First-principles data

Ca₂Bi₁₀O₁₇ [P1], Cl interstitial defect (Clᵢ) by r²SCAN+rVV10, against HSE06's band edges → donor ionization energy 2.24 eV, acceptor level above the VBM 1.23 eV, depth of the deepest CTL from the closest band edge 1.23 eV